Calculated properties

Compound  Space group  Case  Method  Highest power factor over relaxation time (300 K) [×10¹⁰ W/(m K² s)]  Highest power factor over relaxation time (600 K) [×10¹⁰ W/(m K² s)]  Highest power factor over relaxation time (900 K) [×10¹⁰ W/(m K² s)]
triclinic Sr(ClO4)2·4H2O  P-1  free carriers (electrons)  r2SCAN+SOC  3.1  8.7  16